{"compound": "activated complex for oxygen diffusion into the silicon-terminated (011) face of IrSi", "system": "axes b < a < c, the most weakly bound atom of an adsorbed layer of 5.1 O atoms/nm² (4 per cell), with the others left on the surface, between its most stable site up to 2.15 Å deep and that 2.15 to 4.3 Å deep", "method": "rev-vdW-DF2", "remark": "the layer reconstructs the surface, and other reconstructions may be lower; a whole plane shifted sideways, so it may depend on the slab's size; the saddle leads to a state with a displaced host atom; the saddle leads to a state with another adatom moved", "height of O above the clean surface's top atoms [Å]": -4.65, "distance from O to the nearest Si [Å]": 1.76, "distance from O to the nearest other O of the layer [Å]": 6.22, "Bader charge of O [e]": -1.31}
{"compound": "Ti(0001) with subsurface interstitial O", "system": "1.9 O atoms/nm², most stable site 2.15 to 4.3 Å deep", "method": "rev-vdW-DF2", "remark": "magnetic, but relaxed without spin", "height of O above the clean surface's top atoms [Å]": -3.34, "distance from O to the nearest Ti [Å]": 2.08, "Bader charge of O [e]": -1.44}
{"compound": "interstitial O in the subsurface region of the Mo/Si-terminated tetragonal MoSi2(110) surface", "system": "the most weakly bound atom of an adsorbed layer of 5.6 O atoms/nm² (3 per cell), with the others left on the surface, most stable site 2.15 to 4.3 Å deep", "method": "rev-vdW-DF2", "height of O above the clean surface's top atoms [Å]": -3.33, "distance from O to the nearest Si [Å]": 1.80, "distance from O to the nearest Mo [Å]": 2.08, "distance from O to the nearest other O of the layer [Å]": 5.12, "Bader charge of O [e]": -1.60}